| Formula | Functional | BDE at 298 K [kJ/mol] | Gibbs free energy of reaction at 298 K and 1 bar [kJ/mol] | Gibbs free energy of reaction at 500 K and 1 bar [kJ/mol] | Gibbs free energy of reaction at 700 K and 1 bar [kJ/mol] |
|---|---|---|---|---|---|
| the gas-phase reaction Sb(iPr)Cl2 → SbCl2 + iPr | ωB97M-V//PBE0-D3(BJ) | 223.2 | 167 | 128 | 90 |